LiMgIrO4 (space group Imma), 193Ir Mössbauer spectrum
functional: r2SCAN
chemical isomer shift of Ir relative to iridium metal: 0.19 mm/s

Zr4IrCu (space group I422), 193Ir Mössbauer spectrum
functional: r2SCAN
chemical isomer shift of Ir relative to iridium metal: 2.44 mm/s

Ti4RhIr (space group C2/m), 193Ir Mössbauer spectrum
functional: r2SCAN
chemical isomer shift of Ir relative to iridium metal: 1.55 mm/s

Mg4RhIrSi2 (space group P-6m2), 193Ir Mössbauer spectrum
functional: r2SCAN
chemical isomer shift of Ir relative to iridium metal: 0.72 mm/s

TaNiRhIr (space group Pmmm), 193Ir Mössbauer spectrum
functional: r2SCAN
chemical isomer shift of Ir relative to iridium metal: 0.92 mm/s

VMn2Ir (space group Fm-3m), 193Ir Mössbauer spectrum
functional: r2SCAN
chemical isomer shift of Ir relative to iridium metal: 0.82 mm/s
electric quadrupole splitting at the iridium nucleus: 0.00 mm/s

Mg2Ni3Ir (space group R-3m), 193Ir Mössbauer spectrum
functional: r2SCAN
chemical isomer shift of Ir relative to iridium metal: 1.39 mm/s

CaIrAl5 (space group P4/mmm), 193Ir Mössbauer spectrum
functional: r2SCAN
chemical isomer shift of Ir relative to iridium metal: 0.81 mm/s

CaIr4Si2 (space group P4_2/mnm), 193Ir Mössbauer spectrum
functional: r2SCAN
chemical isomer shift of Ir relative to iridium metal: -0.07 mm/s

RhIrPt6 (space group C2/m), 193Ir Mössbauer spectrum
functional: r2SCAN
chemical isomer shift of Ir relative to iridium metal: -0.71 mm/s

Sr3Ir2Ga2 (space group Pbcm), 193Ir Mössbauer spectrum
functional: r2SCAN
chemical isomer shift of Ir relative to iridium metal: 0.94 mm/s

RhIrB (space group P2_1/m), 193Ir Mössbauer spectrum
functional: r2SCAN
chemical isomer shift of Ir relative to iridium metal: -0.09 mm/s